Calculated properties

formula & space group & system & functional & remark & result \\
\hline
adsorbate-free monoclinic WO$_3$(001) surface & - & ordered monolayer of the amine C6H7N (R-NH2 → RNH2*, R = phenyl), 1.84 molecules per nm², 1 per cell & rev-vdW-DF2 & this kind of calculation missed its lab check & z$_{max}$(molecules) − z$_{max}$(uncoated surface), excluding H atoms 2.8 angstrom \\
heavily doped GaAs (F-43m) with 1.56% substitution of Ga by Sn ([Sn] = 3.4×10²⁰ cm⁻³) & - & periodic array of neutral dopants, at the undoped r2SCAN lattice, no spin-orbit coupling & r2SCAN & the same calculation in HSE06 missed its lab check & calculated shift in band-gap energy when the undoped host is given as many electrons, balanced by a uniform positive background charge -0.002 eV \\
monoclinic hafnia & - & defect pair of a H interstitial defect and a F dopant on an O site, in its lowest form at each charge & r2SCAN & its two charges lie on unlike sites or axes; one charge would lose its carrier to a band; not checked against measurements & (0/2-) thermodynamic transition level above the valence band edge 4.72 eV; pressure coefficient of the (0/-2) charge transition level with respect to the valence band edge 18 meV/GPa; pressure derivative of the (0/-2) level depth below the conduction-band minimum -13 meV/GPa \\
amorphous In-Zn oxide (In:Zn = 1:3) & - & O atom (bonded to 2 In and 1 Zn; 3.83 Å from the defect) at interstitial H (charge -1; as a hydroxyl; nearest metals Zn at 2.0 Å, Zn at 2.2 Å, Zn at 2.6 Å, In at 2.6 Å and Zn at 2.7 Å) & LAK on r2SCAN geometries & such values missed their lab check; a learned potential made the glass; it may ionize in a larger cell; metals trap two of the electrons, and in HSE06 such forms are almost never as stable as charge +1; the sign means little, as η is near 1 & ¹⁷O C_Q -4.03 MHz \\
reaction Ti(N(CH3)2)2(NH3)* → Ti(HN(CH3)2)(N(CH3)2)(NH2)* on N/Ti-terminated TiN(100) & - & - & RPBE//rev-vdW-DF2 & - & E$_a$ from the adsorbed reactant 0.73 eV \\
reaction 3 MoF6(g) + 7 SiH3CH3(g) → Mo3Si(s) + 6 SiF3CH3(g) + 10 H2(g) + CH4(g) & - & - & RPBE//rev-vdW-DF2 & this method missed its lab check, putting depositions too far uphill & ΔE$_{elec}$ of reaction -20.34 eV; reaction free energy at 200 °C with each gas at 1 bar -24.03 eV; reaction free energy at 300 °C with each gas at 1 bar -24.75 eV; reaction free energy at 400 °C with each gas at 1 bar -25.48 eV \\
substitutional Cl on the N site in the TiN(001)/m-ZrO$_2$(010)/TiN(001) MIM stack, O-rich by 5.5 per nm² & - & in the electrode's outer plane at interface 1, at a site bonded to 5 Ti, 9.2×10¹³ per cm² & PBEsol & one site in one model; includes a wider rearrangement of the stack; another form of the defect shifts it differently; only its sign was checked against measurements & change in electron barrier height, ΔΦ$_B$,n (positive = higher EWF) -0.09 eV \\
InGaZnO$_4$ in a low-density amorphous state at 4.75 g/cm³ & - & Zn atom (neighbours O at 1.89, 1.93 and 2.01 Å; H at 1.72 Å; nearest metal Ga at 2.90 Å; 1.72 Å from the defect) at interstitial H (charge -1; as H on metal; nearest metals Zn at 1.7 Å, In at 2.2 Å, In at 2.2 Å, Ga at 2.9 Å and In at 3.3 Å) & r2SCAN ΔSCF & not checked against measurements; a learned potential made the glass; usually not the lowest form at this charge; includes a lasting rearrangement of the glass; without the cell's charged background, about 0.2 eV higher per unit of positive charge & Zn 2p chemical shift in binding energy, referenced to the average of all Zn sites in the defect-free film -0.60 eV \\
rock-salt MgO with 4 Be for Mg in 16 formula units & - & one quasi-random cell, stress-free, space group P1, pseudocubic axes a ≤ b ≤ c, single domain at 0 K and fixed strain & PBEsol & the same calculation in r2SCAN+rVV10 missed its lab check; r2SCAN+rVV10 misses the rise in permittivity seen in real (Be,Mg)O films & average static permittivity ⟨ε$_s$⟩ 10.2; zero-frequency relative permittivity along a 9.81; static permittivity ε$_b$ 10.3; static dielectric tensor component ε$_{cc}$ 10.6 \\
hydrogenated a-SiCN containing 21 atom % H (Si$_{46}$N$_{32}$C$_{26}$H$_{28}$ supercell) & - & one Xe atom, at one cell's lowest site, centred 2.35 Å from the nearest atom of the undisturbed glass, closest contact Xe to H 2.54 Å & r2SCAN on r2SCAN+rVV10 geometries & not checked against measurements; the glass is a bond-switching model & binding energy of the dissolved species in the host (free gas as zero, negative if bound) 0.74 eV \\
initially unpassivated, dimerized germanium (100) in the buckled p(2×2) structure, after taking up 0.8 HBr per nm² by adsorption & - & removal of one surface atom as GeBr(g), 1.28 nm² cell & HSE06//r2SCAN+rVV10 & not checked against measurements; an upper bound & ΔE$_{rem}$ (minimum over sites found, any ligands supplied by the surface) 4.65 eV \\
the reaction CH3C* → CH3* + C* on Si-terminated NbSi2(10-12) & - & - & rev-vdW-DF2 & not checked against measurements & reaction energy with each species adsorbed separately 0.34 eV \\
SiC & F-43m & interstitial He at the intrinsic stacking fault on (111), charge 0 & HSE06 on r2SCAN geometries (VASP) & not checked against measurements & segregation energy for the most stable site in the planar fault, with negative values meaning binding -0.569 eV \\
Si in place of one Cu atom 3.7 Å below the Cu(110) surface & - & - & RPBE on rescaled rev-vdW-DF2 geometries & the same calculation in rev-vdW-DF2 missed its lab check on pure metals & formation energy of substitutional Si on the Cu site (referenced to the elemental solids) -0.19 eV \\
a-Al$_2$O$_3$/a-In$_3$GaZn$_2$O$_8$ interface with a nearby oxygen vacancy & - & 4.2 Å into the amorphous Al2O3 from interface 1, at a site bonded to 3 Al & HISS & one site in one model; shallow levels aren't counted; a lower structure may be missing & equilibrium charge state over the entire bandgap of amorphous In$_3$GaZn$_2$O$_8$ 2 e \\
the gas-phase dissociative ionization e⁻ + AlCl2(NC4H8) → AlCl(NC4H8)⁺ + Cl + 2 e⁻ & - & ligand: pyrrolidino & r2SCAN-D4//ωB97X-D3(BJ) & not checked against measurements & thermochemical reaction threshold ΔE(0 K) 12.08 eV \\
dissociation of adsorbed Ru(CH$_2$CHCH$_2$)$_2$ into adsorbed Ru(CH$_2$CHCH$_2$)(CH$_2$CCH$_2$) and H on Ru(0001) & - & - & rev-vdW-DF2 & the barrier may be far too high, as the path may not begin at the reactant's lowest pose & C–H distance in the transition state, breaking bond 1.56 angstrom; ν$_{imag}$ of the transition state (magnitude, slab frozen) 803 cm⁻¹; q$_{ads}$(TS), net Bader charge -0.53 e; zero-point energy contribution to the forward activation barrier -0.12 eV \\
single gas-phase pair of neutral Zr and Mo atoms & - & lowest electronic state found, head-on collision, by centre-of-mass energy & scalar-relativistic PBE0 & not checked against measurements & internuclear separation at closest approach for E = 1 eV 1.693 angstrom; internuclear separation at closest approach for E = 3 eV 1.633 angstrom; internuclear separation at closest approach for E = 10 eV 1.507 angstrom; internuclear separation at closest approach for E = 30 eV 1.341 angstrom; internuclear separation at closest approach for E = 100 eV 1.119 angstrom; internuclear separation at closest approach for E = 300 eV 0.903 angstrom \\
bare anatase TiO2(101) & - & etch step *Ti + *OH + HCl(g) → *Ti-Cl + H2O(g) (HCl turning OH into H2O; once the site has reacted with 1 HCl), 1.16 nm² cell & r2SCAN+rVV10 & - & bond distance of the new Ti–Cl bond in the final state 2.34 angstrom \\
α-aluminum oxide & - & Rh interstitial defect, net spin 1 μB at charge 0 and 0 μB at charge -1 & DD-r2SCAN & one vibration describes it poorly; other motions may carry the capture; such barriers missed their lab check, and real ones can be far lower & activation barrier for capture of an electron at charge 0, Marcus model 0.10 eV \\
CH$_3$-terminated amorphous SiO$_2$ (4.1 Si-CH$_3$ nm⁻²) & - & C atom (in C2H5; bonded to 3 H and C) of reacted AlEt3 (split into C4H10Al (on O) and C2H5 (on Si)), coverage 0.69 per nm² & r2SCAN+rVV10 & one small patch, and a learned potential made the glass; other products may be lower & C–H bond length 1.09 angstrom; bond length d(C-C) 1.53 angstrom; height h above the top non-H atom of the adsorbate-free slab 0.5 angstrom \\
amorphous In-Ga oxide (In:Ga = 2:1) & - & O atom (bonded to 2 In and 2 Ga at 1.91 to 2.26 Å), defect-free, quenched sample 1 & HSE06 on r2SCAN geometries & such values missed their lab check; a learned potential made the glass & ¹⁷O C_Q 2.33 MHz \\
gas-phase dissociative electron attachment e⁻ + APTES → CH3CH2OSi(CH2CH2CH2)(OCH2CH3)2 + NH2⁻ & - & parent molecule: (3-aminopropyl)triethoxysilane & PBE0-D3(BJ)//ωB97X-D3(BJ) & not checked against measurements & thermochemical reaction threshold ΔE(0 K) 3.00 eV \\
amorphous indium-zinc oxide (1:5 In:Zn) & - & Zn atom (bonded to 4 O at 1.95 to 2.05 Å), defect-free, quenched sample 2 & LAK on r2SCAN geometries & such values missed their lab check; a learned potential made the glass & ⁶⁷Zn quadrupole coupling constant (C_Q) 22.3 MHz \\
SiOₓ glass (x = 1.5, simulated as Si$_{44}$O$_{66}$) & - & reaction Si-Si + HF → Si-F + H-Si of one molecule with one Si-Si bond, at one 2.34 Å bond picked as typical, with the attacked Si bonded to 2 O and 2 Si, and the leaving Si to 4 Si at angles of 96°, 97° and 104° to the bond & transition-state theory on r2SCAN+rVV10 & not checked against measurements; the glass is a bond-switching model; other bonds change too; may be several orders of magnitude too high; no tunnelling or back reaction & log₁₀ of the elementary-step rate constant in s⁻¹ once the molecule has reached the bond, at 25 °C -7.6; log10 of the reaction rate per bond in s⁻¹ at 25 °C, in equilibrium with the gas at 1 bar -13.8 \\
amorphous gallium zinc oxide (1:2 Ga:Zn) with one O replaced by N & - & charge +1, as N bonded to an O, with O bonded to Zn at 1.97 Å, Zn at 2.24 Å, and N bonded to Zn at 1.91 Å, Ga at 1.93 Å, Zn at 2.01 Å & r2SCAN & a learned potential made the glass; the holes would rather be in the valence band & oxygen–nitrogen bond length 1.534 angstrom; highest harmonic LVM wavenumber of the defect in a rigid host 740 cm⁻¹; Bader charge on that O atom -0.85 e; Bader charge on that N atom -0.92 e \\
amorphous oxide with a metal composition of In:Ga:Zn = 2:1:1 & - & O atom (bonded to 3 In and 1 Ga; 3.04 Å from the defect) at an O vacancy holding one H (charge +1; as H on metal; the missing O was bonded to 1 In, 1 Ga and 2 Zn; nearest metals In at 1.9 Å, Zn at 2.0 Å, Zn at 2.1 Å, Ga at 2.2 Å and Ga at 3.6 Å) & HSE06 on r2SCAN geometries & such values missed their lab check; a learned potential made the glass & ¹⁷O C_Q -3.05 MHz \\
the gas-phase dissociative electron attachment e⁻ + GaMe2(NMe2) → GaMe(NMe2)⁻ + CH3 & - & - & r2SCAN-D4//ωB97X-D3(BJ) & not checked against measurements & thermochemical reaction threshold ΔE(0 K) 1.84 eV \\
amorphous oxide with a metal composition of In:Ga:Zn = 3:1:2 & - & Ga atom (bonded to 5 O; to 4 O without the defect; 3.05 Å from the defect) at an O vacancy holding one H (charge +1; as H on metal; the missing O was bonded to 2 In, 1 Ga and 1 Zn; nearest metals In at 2.0 Å, In at 2.2 Å, Ga at 2.3 Å, Zn at 2.9 Å and Ga at 3.3 Å) & HSE06 on r2SCAN geometries & such values missed their lab check; a learned potential made the glass & ⁷¹Ga QCC (C_Q) 23.7 MHz \\
gaseous SnH2(SiH3)⁻ & - & singlet, anion of: dihydrido(silyl)tin & ωB97X-D3(BJ) & - & ZPE 0.958 eV; minimum harmonic frequency ω$_{min}$ 135 cm⁻¹; ω$_{max}$ (harmonic) 2112 cm⁻¹ \\
zinc-blende SiGe & F-43m & Pd on Si's site, an ordered alloy, in its lowest form at each charge & r2SCAN & the same atoms are lower as another defect; the spin is unsure; not checked against measurements & Ω$_{rel}$ at q = 0 0.8 Å3; lowest (most negative or least positive) strain derivative of the formation energy among defect orientations, (001) biaxial tension, q = 0 -79 meV/%; upper bound over defect orientations of the formation energy change per unit tensile biaxial strain in the (001) plane, defect charge 0 142 meV/%; lowest slope of formation energy vs. tensile strain among defect orientations, uniaxial stress along [110], charge 0 -38 meV/%; strain derivative of the defect formation energy for uniaxial stress along [110] (tensile strain positive), charge state 0, maximum over defect orientations 69 meV/% \\
gaseous InPhCl2⁺ & - & doublet, cation of: dichloro(phenyl)indium & ωB97X-D3(BJ) & - & In partial atomic charge (Hirshfeld) 0.68 e; Hirshfeld charge on the phenyl ligand 0.71 e; Hirshfeld net atomic charge on each chlorine -0.19 e; Hirshfeld N$_α$ − N$_β$ for the In atom 0.00; Hirshfeld spin population on the phenyl ligand 1; Hirshfeld spin population on each Cl atom 0.00 \\